First-principles data

Within r²SCAN, orthorhombic C3 La1 Mn2 (Cmcm, no. 63) is found to have a quadrupole coupling size (Mn) of 66.8 MHz and a highest NQR line (Mn) of 20.0 MHz.
Within r2SCAN+rVV10, monoclinic Cs3 Np2 Sc1 Se6 (C2/m, no. 12) is found to have an energy above hull of 14 meV/atom, a cohesive energy of 4.53 eV/atom, a density of 5.98 g/cm³ and a formation energy with spin-orbit coupling of -1.777 eV/atom.
Within HSE, cubic Cs2 F6 Fe1 Tl1 (Fm-3m, no. 225) is found to have a calculated least direct gap of 3.94 eV and a calculated band gap with spin-orbit coupling of 3.91 eV.
beta-lithium orthotantalate was studied in r²SCAN, where its mean Bader basin volume (Li) equals 3.0 Å³, its mean Bader basin volume (Ta) equals 9.0 Å³ and its mean Bader basin volume (O) equals 14.1 Å³.
Within r²SCAN, orthorhombic Ba3 Pt2 Sn7 (Cmmm, no. 65) is found to have a nearest neighbours (Pt–Sn) of 2.67 Å and a nearest neighbours (Ba–Sn) of 3.44 Å.
MgTi4GaN2 (P-6m2) was studied in r²SCAN, where its energy of formation equals -1.17 eV per atom.
monoclinic C9H9BrO3 (P21, no. 4) was studied in r2SCAN+rVV10, where its electrons per atom (filled shells, Br 4p) equals 5.0 and its band centre from the valence band top (filled shells, Br 4p) equals -2.34 eV.
orthorhombic Al5 Ca2 Cu4 (Fmmm, no. 69) was studied in r²SCAN, where its reflectance (450 nm) equals 58 %, its reflectance (550 nm) equals 57 %, its reflectance (633 nm) equals 60 % and its reflectance (650 nm) equals 61 %.